1. Hf11N12 (P-1), dilute As solute: r²SCAN heat of solution of arsenic on the nitrogen sublattice 2.36 eV, solution energy of As on the N site at saturation 2.59 eV, volume change per As atom substituting for N 12.1 Å³
2. monoclinic Ta6S: r²SCAN ΔEf -0.32 eV/atom
3. InAl3P4 (P-43m), Fe on Al's site: the study of a defect (r²SCAN, against HSE06's band edges) formation energy of the defect with the Fermi level at mid-gap, under growth conditions that favour it 1.52 eV
4. AlTaO4 (C2/m): r²SCAN self-trapping energy EST for electrons 0.39 eV, depth of the electron polaron state below the conduction band minimum 1.32 eV
5. GeTe7S8O32 (P1): HSE calculated electronic band gap Eg with SOC included 4.14 eV, mass density 3.89 g/cm3, formation energy with respect to competing phases 109 meV atom⁻¹
6. Tb5Zn4In (#123): r²SCAN (remark: 4f moments left out; the magnetic order is undecided) maximum magnetic moment on an individual atom 0.07 Bohr magnetons, magnetization 0.00 T, abs(P(EF)) 3 %, energy of the lowest non-ferromagnetic order relative to the ferromagnetic state 2 meV per magnetic atom
7. Ti4CO (P-3m1): r²SCAN mass density 4.81 g/cm3, formation energy with respect to competing phases 81 meV atom⁻¹, cohesive energy (E_coh) 6.17 eV/atom, density of states at the Fermi energy 0.64 per eV per atom
8. Zr2Ge (#140): DFT-LDA G-modulus 90 GPa, Young's modulus of elasticity 221 GPa
9. VWSe4 (P-6m2): r²SCAN+rVV10 equilibrium crystal shape (ECS) elongation 1, particle flatness (Wulff model) 5.24, Wulff area fraction of the main facet family 66 %, weighted surface energy of the Wulff shape 0.44 J m-2, ΔEf (5 nm particle) -0.624 eV/atom, Wulff shape sphericity Ψ 0.62
10. Cu12Sb3AsS16(201) (#38): r²SCAN surface formation energy 0.33 J m-2
11. BaNiGe (#62): r²SCAN G-modulus 22 GPa, Young's modulus of elasticity 57 GPa
12. Nd6DySe8 (Fm-3m): r²SCAN+rVV10 incompressibility 70 GPa
13. Ti8C2N (#12), dilute Cu solute: r²SCAN Cu solution enthalpy 1.42 eV, copper solution energy E_sol at saturation 1.77 eV, Cu solute misfit volume ΔV 10.4 Å³, ΔH_sol(saturation) − ΔH_sol(elemental reference) 0.35 eV
14. bismuth sulfate (Bi2(SO4)3) (#15): r²SCAN+rVV10 mean atomic volume 13.9 Å³/atom
15. Mo2AlC MAX phase (P63/mmc): r²SCAN mass density 7.26 g/cm3, formation energy with respect to competing phases 65 meV atom⁻¹, cohesive energy (E_coh) 5.79 eV/atom, density of states at the Fermi energy 0.43 per eV per atom
16. cobalt diarsenide (CoAs2) (#14): r²SCAN+rVV10, without spin-orbit coupling, averaged at 300 K, over all directions mean hole effective mass mh* 0.56 m₀
17. Rh5B2 (#15): r²SCAN (remark: +0.24 eV and −0.68 eV on other faces) Ead of O using r²SCAN -0.68 eV
18. Ba4O3 (R-3m): r²SCAN+rVV10 net magnetization 0.00 μ_B/atom
19. Ta3In (Pm-3n), (110) surface: r²SCAN (remark: on (110), nearest to Ta) activation barrier Ea for H2O(ads) dissociation calculated with the r2SCAN functional 0.33 eV, ETS for H2O dissociation in r2SCAN -0.869 eV
20. RuTaO4 (C2/m): r²SCAN G-modulus 83 GPa, Young's modulus of elasticity 223 GPa
21. Ca2BiCrO6 (#36): r²SCAN incompressibility 73 GPa
22. Sc2AgZn16(0001) (#160): r²SCAN surface formation energy 1.11 J m-2
23. CaPd2Ge2 (#139): r²SCAN ΔEf -0.73 eV/atom
24. TaVN (P4/nmm): r²SCAN mass density 11.81 g/cm3, formation energy with respect to competing phases 63 meV atom⁻¹, cohesive energy (E_coh) 6.78 eV/atom, density of states at the Fermi energy 0.41 per eV per atom